1. HfWB2 in Amm2: r2SCAN (remark: doubtful) ⟨v_F⟩ 4.987 10⁵ m/s
2. L12 ZrPt3 in Pm-3m: LDA (remark: doubtful) ⟨v_F⟩ 3.842 10⁵ m/s
3. tetragonal MgInSnSb in P4mm, tetragonal, same cell size and shape as MgInSnBi: PBEsol ⟨v_F⟩ 9.082 10⁵ m/s
4. CoV in Pm-3m: MS1 ⟨v_F⟩ 3.173 10⁵ m/s, spin polarization ratio near the Fermi energy 58.16 %, maximum local spin moment 1.473 μB
5. trigonal AgAuNiSn in P3m1, trigonal, under 10 GPa: LDA (remark: doubtful) ⟨v_F⟩ 5.998 10⁵ m/s
6. orthorhombic CaZn in Cmcm, orthorhombic, [100]–[010] shear strain: +3.6%: PBEsol (remark: doubtful) ⟨v_F⟩ 4.468 10⁵ m/s
7. tetragonal ScPt2Ga in P4/mmm, tetragonal: LDA (remark: doubtful) ⟨v_F⟩ 6.623 10⁵ m/s
8. tetragonal MgNiN in P4/mmm, tetragonal: PBEsol ⟨v_F⟩ 3.345 10⁵ m/s, Hill-averaged shear modulus G_H 74.44 GPa, aggregate Young's modulus Y (VRH) 189.8 GPa, C11 191.1 GPa, C12 65.00 GPa, C13 75.03 GPa
9. MnRhNiZn in Pmmm: LDA (remark: doubtful) ⟨v_F⟩ 3.290 10⁵ m/s
10. ZrPo in P63/mmc: PBEsol+SOC ⟨v_F⟩ 1.661 10⁵ m/s
11. rhombohedral Hf2GaC in R3m, rhombohedral: AM05 ⟨v_F⟩ 5.850 10⁵ m/s
12. rhombohedral Sr2PtLi in R3m, rhombohedral, same cell size and shape as Sr2PtZn: optB86b-vdW (remark: doubtful) ⟨v_F⟩ 4.245 10⁵ m/s
13. tetragonal triniobium aluminide (Nb3Al) in P4/mmm, tetragonal: r2SCAN (remark: doubtful) ⟨v_F⟩ 3.377 10⁵ m/s
14. orthorhombic RhPd3 in Pmmm, orthorhombic: vdW-DF-cx ⟨v_F⟩ 2.336 10⁵ m/s, spin polarization ratio near the Fermi energy 1.10 %
15. awaruite (Ni3Fe), biaxially strained by +4.5% in the (111) plane: LDA (remark: doubtful) ⟨v_F⟩ 2.875 10⁵ m/s
16. α-ditantalum carbide, biaxially strained by -4.5% in the (10-10) plane: LDA (remark: doubtful) ⟨v_F⟩ 4.078 10⁵ m/s